| Compound | Symmetry | Functional | Remark | Result |
|---|---|---|---|---|
| CsAgHfS$_3$ | P2$_1$/m, No. 11 | r²SCAN+rVV10 | - | E$_f$ -1.40 eV per atom |
| Fr$_2$AgSbCl$_6$ | Fm$\bar{3}$m, No. 225 | HSE06 | - | calculated bandgap 2.18 eV |
| Y$_5$RhSe$_4$ | I4/mmm, No. 139 | r²SCAN | - | Bader partial charge averaged over Y sites 1.70 e; Bader partial charge averaged over Rh sites -2.16 e; Bader partial charge averaged over Se sites -1.59 e |
| VMo$_5$B$_4$ | P4/m, No. 83 | r²SCAN | - | reflectance at 450 nm 52 %; reflectance at 550 nm 54 %; reflectance at 633 nm 59 %; reflectance at 650 nm 60 % |
| LaAuGa | Imm2, No. 44 | r²SCAN | - | N(E$_F$) 0.42 per eV per atom |
| Sr$_2$NiPd$_3$Sb$_4$ | P$\bar{4}$m2, No. 115 | r²SCAN | - | spectral extent of optical hyperbolicity 0.00 eV; absorptive part ε$_2$ of the interband dielectric function averaged from 800 to 2500 nm 31 |
| V$_{13}$W$_3$ | Amm2, No. 38 | r²SCAN | - | ħω_p 6.63 eV; square root of the mean-square Fermi velocity 4.05 ×10⁵ m/s; figure of merit ρ$_{0λ}$ 4.81 ×10⁻¹⁶ Ω m²; plasma frequency along the direction where it is lowest 6.60 eV; maximum plasma energy ħω_p 6.67 eV; figure of merit ρλ along the optimal transport axis 4.80 ×10⁻¹⁶ Ω m² |
| Ba$_2$CoTeO$_6$ | C2/m, No. 12 | r²SCAN+U | - | E$_f$ -2.22 eV per atom |
| In$_5$GaBi | P4/mmm, No. 123 | r²SCAN | - | Ga 4p PDOS per atom integrated over occupied states 2.1; centre of gravity of the occupied Ga 4p states with respect to the Fermi energy -3.66 eV; Bi 6s PDOS per atom integrated over occupied states 1.8; centre of gravity of the occupied Bi 6s states with respect to the Fermi energy -10.69 eV; Bi 6p PDOS per atom integrated over occupied states 3.0; centre of gravity of the occupied Bi 6p states with respect to the Fermi energy -2.89 eV |
| BaCuZnGe$_2$ | I$\bar{4}$m2, No. 119 | r²SCAN | - | principal EFG component V$_{zz}$ at the Ge site 7.67 ×10²¹ V/m²; EFG asymmetry (Ge) 0.25; modulus of the germanium nuclear quadrupole coupling e²Qq/h 36.4 MHz; highest-frequency Ge NQR line 6.03 MHz |
| BiMnCr$_2$O$_8$ | Cmmm, No. 65 | r²SCAN+U | - | L* (CIELAB colour) 56; CIELAB a* (+ red, − green) 2; b* value -3; colour coordinate C* (CIELAB) 3 |
| CaLaAgS$_3$ | Cmcm, No. 63 | r²SCAN | - | principal EFG component V$_{zz}$ at the Ag site 3.41 ×10²¹ V/m²; EFG asymmetry (Ag) 0.14; principal EFG component V$_{zz}$ at the Ca site -1.91 ×10²¹ V/m²; EFG asymmetry (Ca) 0.52; modulus of the calcium nuclear quadrupole coupling e²Qq/h 1.89 MHz; highest-frequency Ca NQR line 0.393 MHz |
| C3H4N4 | P-1 | r²SCAN+rVV10 shifted to the HSE06 gap | - | index of refraction at 589 nm for light polarized 22° from the c-axis 1.52; 589 nm refractive index along an indicatrix axis inclined at 34° to b 1.92; refractive index for 589 nm light polarised at an angle of 53° to the a-axis 2.10 |
| Fe$_4$Co | R$\bar{3}$m, No. 166 | r²SCAN | - | Fe 3d partial density of states at the Fermi level per eV per Fe atom 0.33; Co 3d partial density of states at the Fermi level per eV per Co atom 0.13 |
| Ti$_2$Pd$_8$As | Immm, No. 71 | r²SCAN | - | E$_f$ -0.53 eV per atom |
| CsRbSiTeSeS | C2/m, No. 12 | r²SCAN+rVV10 | - | E$_f$ -1.11 eV per atom |
| ScTiFe4 | F-43m | r²SCAN | - | abs. cross section per particle volume (small sphere in water, 400–700 nm) 14 μm²/μm³; abs. cross section per particle volume (small sphere in water, 700–1350 nm) 3.7 μm²/μm³ |
| SrRh3Sb2 | C2/m | r²SCAN | - | mean atomic volume 20.2 Å3/atom |
| Mg$_2$AlVO$_6$ | R3, No. 146 | r²SCAN | - | bulk elastic modulus 168 GPa |
| CaSbS3 | Pnma | r²SCAN | - | abs. cross section per particle volume (small sphere in water, 400–700 nm) 12 μm²/μm³; abs. cross section per particle volume (small sphere in water, 700–1350 nm) 6.4 μm²/μm³ |
| HfNiRhIr | Pmmm | r²SCAN | - | maximum ρλ over the transport axes 12.0 ×10⁻¹⁶ Ω m²; transport spin polarization P$_t$ -9 % |
| LiRaGaF6 | P312 | r²SCAN | - | nearest-neighbour Ga–F distance 1.90 Å; nearest-neighbour Li–F distance 2.03 Å; nearest-neighbour Ra–F distance 2.69 Å |
| Li7Nb8O24 | P1 | r²SCAN | - | bulk elastic modulus 109 GPa |
| Pt$_2$AuBi$_8$ | C2/m, No. 12 | r²SCAN+rVV10 | - | N(E$_F$) 0.46 per eV per atom |
| InZr4SiC2 | P-6m2, #187 | r²SCAN | - | principal EFG component V$_{zz}$ at the In site -25.9 ×10²¹ V/m²; EFG asymmetry (In) 0.00; modulus of the indium nuclear quadrupole coupling e²Qq/h 483 MHz; highest-frequency In NQR line 80.5 MHz; principal EFG component V$_{zz}$ at the Si site -8.89 ×10²¹ V/m²; EFG asymmetry (Si) 0.00 |
| CaMgSn2Se4 | P2/m | r²SCAN+rVV10 | - | hole effective mass at 2° from the normal to the ab plane 0.20 m₀; b-axis hole mass m$_h$,b 0.34 m₀; hole effective mass at 2° from the a axis 0.35 m₀ |
| YVPt$_6$ | P4/mmm, No. 123 | r²SCAN | metallic, and in good metals electrons carry most of the heat | ratio of bulk to shear moduli (K/G) 2.40; longitudinal sound velocity 4.43 km/s; shear wave velocity 2.29 km/s; average sound velocity 2.57 km/s; Debye temperature T$_D$ 303 K; minimum lattice thermal conductivity 0.79 W m-1 K-1 |
| HfF$_4$·3H$_2$O | P2$_1$/c, No. 14 | HSE06 | - | calculated direct gap E$_g$^dir 8.26 eV; calculated SOC-corrected band gap 8.26 eV; calculated spin-orbit-corrected direct band-gap energy 8.26 eV |
| orthorhombic CuSe | - | r²SCAN+rVV10 | - | spectral extent of optical hyperbolicity 0.32 eV; absorptive part ε$_2$ of the interband dielectric function averaged from 800 to 2500 nm 25 |
| C$_{14}$H$_{24}$FeKN$_8$ | I4/m, No. 87 | r²SCAN+rVV10 | - | energy above the hull (EAH) 189 meV per atom; E$_{coh}$ 4.41 eV per atom; density 1.48 g cm⁻³ |
| CaIrO$_4$ | P2$_1$, No. 4 | r²SCAN | - | elastic modulus c$_{44}$ 44.9 GPa; elastic modulus c$_{55}$ 58.4 GPa; elastic modulus c$_{66}$ 132 GPa; elastic modulus c$_{15}$ 33.2 GPa; elastic modulus c$_{25}$ -9.0 GPa; elastic modulus c$_{35}$ 24.5 GPa |
| SrIr$_2$GeAs | I4mm, No. 107 | r²SCAN | - | absorptive part ε$_2$ of the interband dielectric function averaged from 800 to 2500 nm 18 |